Calculated properties

Compound	Symmetry	System	Method	Remark	Minimum optical phonon frequency ω_min at the Γ point (imaginary modes negative) [1/cm]
FeS	P6₃/mmc	-	DFT-PBEsol	doubtful	76.49
Ti₃ZrHf₂N₆	C2/m	ε_[100] = +0.8%, uniaxial	DFT-PBEsol	-	96.47
Mg₇Se₃Te₄	R3m	-	DFT-PBEsol	-	20.22
NiCuMoTi₃	I4/mmm	+1% (110) biaxial strain	DFT-r2SCAN	-	-50.74